Compound, Symmetry, Case, Theory, Remark, Result
ordered Ta2.5Nb2.5Mn, Pmmm, 1 + 1 superlattice, AM05, -, density of states within about 0.4 eV of the Fermi level 1.048 states/eV per atom
Co1 Ni1 Pt4, P4/nmm, -, DFT (PBEsol), -, density of states within about 0.4 eV of the Fermi level 1.218 states/eV per atom; spin polarisation near the Fermi level -35.35 %; largest spin moment on one atom 2.010 μB
ordered AlAs0.5P0.5, P-6m2, 3 + 3 superlattice, hybrid DFT (HSE06), -, density of states within about 0.4 eV of the Fermi level 0.138 states/eV per atom
In2 Pb1 Sr1 Zn1, I4mm, -, DFT (PBEsol), -, density of states within about 0.4 eV of the Fermi level 0.358 states/eV per atom; highest zone-centre vibration of the computed cell 169.7 cm⁻¹
Y3PSbAs, P4/mmm, 1 + 1 superlattice, TPSS, "doubtful: the k-mesh, or the interpolation on it, may be too coarse", density of states within about 0.4 eV of the Fermi level 0.119 states/eV per atom
CoSn2, I4/mcm, -, DFT (r2SCAN), -, density of states within about 0.4 eV of the Fermi level 0.506 states/eV per atom
Au1 Cu1 Hf2 Sc4, Pmmm, 1 + 1 superlattice, DFT (PBEsol), -, density of states within about 0.4 eV of the Fermi level 1.109 states/eV per atom
Al1 Hf1 Zr1, Amm2, 1 + 1 superlattice, LDA+SOC, -, density of states within about 0.4 eV of the Fermi level 0.895 states/eV per atom
CaCoAuSiGe, Imm2, 3 + 3 superlattice, DFT (PBEsol), -, density of states within about 0.4 eV of the Fermi level 0.580 states/eV per atom; spin polarisation near the Fermi level -16.34 %; largest spin moment on one atom 1.101 μB
Hf2CSe, R3m, -, hybrid DFT (HSE06), -, density of states within about 0.4 eV of the Fermi level 0.118 states/eV per atom
Ag1 Au1, Pbcm, 2 + 2 superlattice, DFT (PBEsol), -, density of states within about 0.4 eV of the Fermi level 0.295 states/eV per atom; Poisson's ratio (Hill average) 0.387; longitudinal speed of sound in a polycrystal 3.553 km/s; transverse speed of sound in a polycrystal 1.525 km/s; elastic Debye temperature 200.1 K
Cd2 N1 Sc1, R-3m, -, DFT (r2SCAN), -, density of states within about 0.4 eV of the Fermi level 0.554 states/eV per atom
HfZr6In, P-6m2, -, WC, -, density of states within about 0.4 eV of the Fermi level 1.042 states/eV per atom
Mg2 Si2 Y1, I4/mmm, -, DFT (PBEsol), -, density of states within about 0.4 eV of the Fermi level 0.408 states/eV per atom
Fe1 Mo1 V6, Pm-3, -, WC, -, density of states within about 0.4 eV of the Fermi level 1.119 states/eV per atom
Fe1 Nb1 V1, P4/mmm, 1 + 1 superlattice, DFT (PBEsol), -, density of states within about 0.4 eV of the Fermi level 0.994 states/eV per atom; spin polarisation near the Fermi level 23.08 %; largest spin moment on one atom 1.168 μB; magnetocrystalline anisotropy (positive for an easy axis) 0.004 meV/atom; magnetocrystalline anisotropy per volume (positive for an easy axis) 0.051 MJ/m³; orbital moment of the most magnetic element 0.018 μB
TiCu2, P6/mmm, -, DFT-LDA, -, density of states within about 0.4 eV of the Fermi level 0.734 states/eV per atom
Mo2 Ni3 Pt3, R-3m, 1 + 1 superlattice, hybrid DFT (HSE06), -, density of states within about 0.4 eV of the Fermi level 0.455 states/eV per atom; spin polarisation near the Fermi level 76.90 %
Y3AsTe2, P-3m1, -, DFT (PBEsol), -, density of states within about 0.4 eV of the Fermi level 0.471 states/eV per atom
B2 Mo0.5W0.5, -, 1 + 1 superlattice, DFT (PBEsol), -, density of states within about 0.4 eV of the Fermi level 0.538 states/eV per atom; shear modulus (Hill average) 144.0 GPa; Young's modulus (Hill average) 373.0 GPa; Poisson's ratio (Hill average) 0.295; longitudinal speed of sound in a polycrystal 5.749 km/s; transverse speed of sound in a polycrystal 3.099 km/s
ordered GaAs0.5Sb0.5, R-3m, -, DFT (r2SCAN), -, density of states within about 0.4 eV of the Fermi level 0.425 states/eV per atom
RuInSn, P4/mbm, 1 + 1 superlattice, AM05, -, density of states within about 0.4 eV of the Fermi level 0.568 states/eV per atom
C2 Ru1, Pmmn, -, hybrid DFT (HSE06), -, density of states within about 0.4 eV of the Fermi level 0.364 states/eV per atom
NiAu2Zn, P4/mmm, -, DFT (r2SCAN), -, density of states within about 0.4 eV of the Fermi level 0.375 states/eV per atom